Calculated properties

Crystal; Symmetry; Method; Volume per atom [Å3/atom]
Mg6Bi3As; Cm; DFT (PBEsol); 26